DFT results

At the r2SCAN level, an In atom (bonded to 6 O; 3.87 Å from the defect) at an O vacancy (charge +2; the missing O was bonded to 2 In and 2 Zn; nearest metals Zn at 2.2 Å, In at 2.5 Å, Zn at 2.6 Å, In at 2.7 Å and Zn at 3.6 Å) in non-crystalline In–Ga–Zn oxide with [In]:[Ga]:[Zn] = 3:1:1 (remark: not checked against measurements; a learned potential made the glass; without the cell's charged background, about 0.2 eV higher per unit of positive charge; with the core hole its sign may differ) shows an initial-state contribution to the In 1s binding energy shift from the average over In atoms in the defect-free film of 0.07 eV and an initial-state In 1s core-level binding energy shift relative to the same atom in the defect-free structure of 0.15 eV.
According to r2SCAN, an In atom (bonded to 5 O; to 6 O without the defect; 3.60 Å from the defect) at interstitial H (charge -1; as H on metal; nearest metals Ga at 1.7 Å, In at 1.9 Å, Ga at 3.1 Å, Ga at 3.2 Å and In at 3.2 Å) in amorphous indium-gallium oxide (1:2 In:Ga) (remark: not checked against measurements; a learned potential made the glass; usually not the lowest form at this charge; includes a lasting rearrangement of the glass; without the cell's charged background, about 0.2 eV higher per unit of positive charge; with the core hole its sign may differ) has an initial-state contribution to the In 1s binding energy shift from the average over In atoms in the defect-free film of 0.26 eV and an initial-state In 1s core-level binding energy shift relative to the same atom in the defect-free structure of -0.01 eV.
At the r2SCAN level, an In atom (bonded to 5 O and 1 H; to 6 O without the defect; 2.00 Å from the defect) at an O vacancy with one H 2.6 Å away (charge -1; as H on metal; the missing O was bonded to 3 In and 1 Ga; the metals nearest to the vacant site are In at 1.7 Å, Ga at 2.2 Å, In at 2.2 Å, Ga at 2.5 Å and Ga at 3.5 Å) in amorphous In-Ga oxide (In:Ga = 2:1) (remark: not checked against measurements; a learned potential made the glass; metals trap two of the electrons, and in HSE06 such forms are almost never as stable as charge +1; without the cell's charged background, about 0.2 eV higher per unit of positive charge; with the core hole its sign may differ) shows an initial-state contribution to the In 1s binding energy shift from the average over In atoms in the defect-free film of 0.53 eV and an initial-state In 1s core-level binding energy shift relative to the same atom in the defect-free structure of 0.03 eV.
According to r2SCAN, an In atom (bonded to 6 O; 3.85 Å from the defect) at an O vacancy with one H 3.3 Å away (charge -1; as H on metal; the missing O was bonded to 3 In; the metals nearest to the vacant site are In at 1.4 Å, In at 1.9 Å, In at 2.3 Å, In at 3.1 Å and In at 3.8 Å) in amorphous form of In$_{2}$O$_{3}$ (remark: not checked against measurements; a learned potential made the glass; metals trap two of the electrons, and in HSE06 such forms are almost never as stable as charge +1; without the cell's charged background, about 0.2 eV higher per unit of positive charge; with the core hole its sign may differ) has an initial-state contribution to the In 1s binding energy shift from the average over In atoms in the defect-free film of -0.12 eV and an initial-state In 1s core-level binding energy shift relative to the same atom in the defect-free structure of 0.06 eV.